First-principles data

spinel Si3N4, silicon-site indium (In_Si) (6-fold site), 1/12 substitution by AM05 (remark: doubtful) → net spin moment of the cell 0.330 μB, largest spin moment on one atom 0.039 μB